Computed values

isolated slab with 5 metal-atom layers built from bulk ferroelectric Pca21 HfO2 in the (111) orientation, polar axis along c, under +1.5% biaxial strain, clean surfaces; LDA on r2SCAN+rVV10 geometries (remark: not checked against measurements); ΔE_bulk of the parent crystal at the same strain vs. the strain-free m-phase (P21/c): 84.3 meV per cation; vacuum level of the positively polarized surface relative to the negatively polarized surface: -1.64 eV
isolated slab with 8 metal-atom layers built from bulk ferroelectric Pca21 ZrO2 in the (101) orientation, ε_biaxial = -3%, bare slab, polar axis ∥ [001], +/− faces defined by as-cut P; LDA on r2SCAN+rVV10 geometries (remark: not checked against measurements); ΔE_bulk of the parent crystal at the same strain vs. the strain-free m-phase (P21/c): 69.0 meV per cation
antipolar Pbca Hf0.5Zr0.5O2 (010) slab in vacuum (6 cation layers), indexed with a = 10.0 Å, b = 5.2 Å, c = 5.1 Å, alternating Hf/Zr planes, +3% in-plane biaxial strain, unpassivated; PBEsol on r2SCAN+rVV10 geometries (remark: not checked against measurements); ΔE_bulk of the parent crystal at the same strain vs. the strain-free m-phase (P21/c): 120.2 meV per cation